Simulation summary

formula & space group & case & functional & remark & result \\
\hline
Ti$_{2}$SiGe(100) surface & Pmn2$_{1}$, orthorhombic & 3.7 Å thick film & BLYP & - & surface energy per unit area 1.20 J/m² \\
4H-Ge(0001) surface & - & 13.2 Å slab, dangling bonds saturated with H & PBEsol & - & computed band-gap energy 0.20 eV \\
IrSi & P213 & (001) surface, 4.7 Å film & HSE06 & doubtful: the step to a band edge, which was taken from another method's bands, may not hold here & ionization potential (IP) 5.14 eV \\
RbAu$_{3}$O$_{2}$ & P$\bar{3}$m1, trigonal & neutral $\mathrm{V_{Au}}$ defect, 36-atom simulation cell, with respect to the elemental phases & optB88-vdW & doubtful: it includes the strain energy of another functional's geometry & energy of formation 0.35 eV \\
TiW$_{2}$(001) surface & Fmmm, orthorhombic & 6.7 Å thick film & PBEsol & - & density of states within about 0.2 eV of the Fermi energy 1.010 states/eV per atom \\
Zr$_{2}$N$_{2}$ClBr & R3m, rhombohedral & nanosheet, 2-layer-thick film & PBE+D3(BJ) & doubtful & E$_{vac}$ − E$_{CBM}$ 4.54 eV \\
4Hb-TaSe2 & P63/mmc & sheet, 2 layers & r²SCAN+D3(BJ) & - & mean distance to the closest neighbouring atom 2.593 Å; thickness between the outermost atoms 9.611 Å; average interlayer spacing 6.317 Å \\
Ti$_{2}$CN & R$\bar{3}$m, rhombohedral & $\mathrm{O_{N}}$ defect, 1-in-7 replacement & PBE & - & density of states within about 0.4 eV of the Fermi energy 0.324 states/eV per atom \\
GeBi$_{2}$S$_{2}$Te$_{2}$ & - & $\mathrm{Br_{S}}$ defect (6-fold site) in a sheet, 1-in-8 replacement & HSE03 & doubtful & net spin magnetisation per cell 0.001 Bohr magnetons; max. atomic spin moment m$_{s}$ 0.000 Bohr magnetons \\
C15 NbCr$_{2}$ & - & $\mathrm{Mo_{Nb}}$ defect, 1-in-8 replacement & LDA & doubtful: it includes the strain energy of another functional's geometry & substitutional energy 0.45 eV \\
Ga$_{3}$FeO$_{6}$ & R3, rhombohedral & - & PBEsol & - & net magnetization 0.50 μB per atom \\
Fe$_{2}$CoNi(100) surface & Imm2, orthorhombic & 4.9 Å thick film & PBE & - & net magnetization 2.02 μB per atom \\
Sn$_{2}$GeSi$_{2}$ & Imm2, orthorhombic & $\mathrm{As_{Si}}$ defect (site 3 of 4), 12.5% As-doped & r2SCAN & - & cell parameter a 4.219 Å; lattice constant b 4.233 Å; c 29.61 Å; average distance from the dopant site to its 4 nearest neighbors 2.536 Å; change in average atomic volume 1.247 % \\
A15 Mo3Al & Pm-3n & neutral Mo vacancy, 32-atom cell, Mo-rich & PBEsol & - & energy of formation 3.64 eV \\
alpha-Li$_{3}$N(11$\bar{2}$0) surface & - & 12.6 Å thick film & PBE+D3 & - & E$_{vac}$ − E$_{CBM}$ 2.87 eV \\
WTi$_{5}$C$_{6}$(100) surface & C2/m, monoclinic & 6.4 Å thick film & LDA & - & mean distance to the closest neighbouring atom 2.094 Å; slab thickness between the outermost nuclei 4.333 Å; shortest interatomic contact 2.050 Å \\
pyrite-type RuSe$_{2}$(001) surface & - & 11.9 Å thick film & r2SCAN & doubtful: it includes the strain energy of another functional's geometry & surface energy per unit area 1.06 J/m² \\
Sn2Ge6S3Se5 & Pm & sheet, 1 layer & LDA & - & E$_{vac}$ − E$_{CBM}$ 3.77 eV \\
AgCuCl$_{2}$(11$\bar{2}$0) surface & P3m1, trigonal & 7.9 Å thick film & HSE06 & - & ionization potential (IP) 6.61 eV \\
HfNbC$_{2}$ & P4/mmm, tetragonal & $\mathrm{Ta_{Hf}}$ defect, 1-in-8 replacement & TPSS & - & density of states within about 0.4 eV of the Fermi energy 0.290 states/eV per atom \\
NiAl & - & (110)-oriented film, ~12 Å thick, outermost Al replaced by Pt & revPBE & - & computed band-gap energy 0.00 eV \\
ZrTiNbN$_{3}$ & Imm2, orthorhombic & - & PET-MAD-S 1.6 (machine-learned potential) & - & formation enthalpy -1.67 eV atom⁻¹ \\
ScGaAl$_{2}$P$_{4}$(110) surface & P4/mmm, tetragonal & 12.9 Å thick film & r²SCAN+rVV10 & - & surface energy per unit area 0.76 J/m² \\
Hg$_{2}$ZnTe$_{3}$(010) surface & Imm2, orthorhombic & 20.6 Å thick film & PBEsol & - & computed lowest direct bandgap 0.246 eV \\
WTiSe$_{4}$ & P$\bar{6}$m2, hexagonal & $\mathrm{Sc_{W}}$ defect, 1-in-4 replacement & GFN1-xTB (tight binding) & doubtful: it relaxed to a cell whose proportions differ from the given one's by over 8% & density of states within about 0.4 eV of the Fermi energy 0.891 states/eV per atom \\
ScNi$_{2}$Si$_{2}$ & I4/mmm, tetragonal & $\mathrm{Co_{Ni}}$ defect, 25% Co-doped & PW91 & - & density of states within about 0.4 eV of the Fermi energy 0.649 states/eV per atom; spin polarisation near the Fermi level 0.15 %; net spin magnetisation per cell 0.969 Bohr magnetons; max. atomic spin moment m$_{s}$ 0.548 Bohr magnetons \\
BaReO$_{3}$ & R$\bar{3}$m, rhombohedral & $\mathrm{Fe_{Re}}$ defect, doped with 25% iron, biaxially strained by +1.5% in the ordered crystal's own (111) plane & PBE & doubtful & cell parameter a 5.809 Å; c 6.877 Å; average distance from the dopant site to its 6 nearest neighbors 2.085 Å; change in average atomic volume -0.717 % \\
La$_{3}$YO$_{6}$ & P3m1, trigonal & $\mathrm{F_{O}}$ defect (site 3 of 6), 1-in-18 replacement & SevenNet-0 (machine-learned potential) & - & substitutional energy -0.23 eV \\
SnCuO$_{2}$ & P4mm, tetragonal & nanosheet, 3-layer-thick film & LDA & doubtful & total DOS at the Fermi energy 0.279 states/eV per atom \\
ZnSiAsBi(11$\bar{2}$0) surface & R3m, rhombohedral & 6.2 Å thick film & PBEsol & - & surface energy per unit area 0.54 J/m² \\
corundum-type In2O3 & R-3c & Ce substituting for In, 1 in 12 & PET-OMat-S+D3(BJ) (machine-learned potential) & - & substitutional energy -4.23 eV \\
orthorhombic perovskite NaMgF$_{3}$(001) surface & - & 10.7 Å thick film & PBEsol & - & ionization potential (IP) 7.98 eV \\